DFT results

Within r²SCAN+rVV10, an O vacancy near the interface of Al2O3 on cation-terminated In0.5Ga0.5As(001) (0.1 Å into the In0.5Ga0.5As from interface 1, the upper cation-terminated (001) face of In0.5Ga0.5As against Al2O3, total charge 0, reaction: the O vacancy + H2 → 2 H on its cations) (remark: one path at one site in one model; an end point may not be fully relaxed; the path dips below its end; not checked against measurements) is found to have a reverse reaction barrier of 0.81 eV and an energy difference between final and initial states, E$_f$ − E$_i$ of 1.18 eV.
Within HISS, an O vacancy near the interface of amorphous Al2O3 on amorphous InGaZn4O7 (6.4 Å into the amorphous InGaZn4O7 from interface 1, total charge +1, reaction: H in the O vacancy → the vacancy + H on a nearby anion) (remark: one path at one site in one model; the products have a lower arrangement; not checked against measurements) is found to have a reverse reaction barrier of 1.25 eV and an energy difference between final and initial states, E$_f$ − E$_i$ of -0.15 eV.
Within r2SCAN, regular indium-oxygen bond near the interface of amorphous Al$_2$O$_3$ on amorphous InGaZnO$_4$ (3.3 Å into the amorphous InGaZnO4 from interface 2, total charge 0, reaction: In-O + H2 → In-H + H-O) (remark: one path at one site in one model; may include a change elsewhere in the stack; the products have a lower arrangement; not checked against measurements) is found to have a reverse reaction barrier of 0.21 eV and an energy difference between final and initial states, E$_f$ − E$_i$ of 0.80 eV.
Within r2SCAN, a Si dangling bond (backed by three Si, a model of the Pb1 centre) near the interface of interface between Si$_4$O$_5$N$_2$ and Si(001) (1.0 Å into the Si from interface 2, total charge 0, reaction: Si-H + H2O → Si-OH + H2) (remark: one path at one site in one model; the bonds that change differ from those named; the products have a lower arrangement; not checked against measurements) is found to have a reverse reaction barrier of 1.47 eV and an energy difference between final and initial states, E$_f$ − E$_i$ of 0.63 eV.
Within r²SCAN+rVV10, the etch step (*Si)2(*SiF)Si• + SF6(g) → (*Si)2(*SiF)SiF + SF5(g) (the dangling bond taking F from SF6) on silicon (100)-(2×1) with a single fluorine on each dimer atom (1.18 nm² cell) (remark: this method missed its lab check on barriers; its electronic state is in doubt; semilocal DFT tends to lower or remove radicals' barriers) is found to have a reverse barrier height referenced to the adsorbed products of 1.92 eV.
Within HISS, the •Ge≡Ge3 defect near the GeO$_2$/Ge(001) interface (0.9 Å into the Ge from interface 1, total charge +1, reaction: Ge-H + H in a bond of the channel → bare Ge + H2) (remark: one path at one site in one model; an end point may not be fully relaxed; more than one step, with one saddle converged; the path dips below its end; not checked against measurements) is found to have a reverse reaction barrier of 0.89 eV.
Within rev-vdW-DF2//r²SCAN+rVV10, the reaction O-AlMe2* → O-Al(CH2)* + CH4 (hydrogen transfer between ligands; following O-H* + AlMe3 → O-AlMe2* + CH4; the grafted Al is bonded to one O and one OH of the surface) on OH-terminated α-cristobalite SiO$_2$(101), 4.9 single SiOH/nm² (1.63 nm² cell) (remark: not checked against measurements; a lower path may exist; other bonds change too) is found to have an E$_b$,rev referenced to the adsorbed products of 3.97 eV.
regular silicon-oxygen bond near the interface of amorphous HfO$_2$ on amorphous SiO$_2$ (1.3 Å into the amorphous SiO2 from interface 1, total charge 0, reaction: Si-O + HF → Si-F + H-O) was studied in RPBE (remark: one path at one site in one model; an end point may not be fully relaxed; more than one step, with one saddle converged; not checked against measurements), where its reverse reaction barrier equals 0.06 eV.